Computed values

Crystal; Space group; Case; Theory; Result
CoNi₃Si₈; Pm3̄m; Bi incorporated on the Si sublattice, on 1 of 16 sublattice sites; DFT-PBE; "lattice constant a 5.514 Å; mean distance from the doped site to its 4 nearest neighbours 2.525 Å; change in volume per atom 6.247 %"
Cd2SeTe; R3m; -; DFT (r2SCAN); "lattice constant a 4.490 Å; lattice constant c 21.99 Å"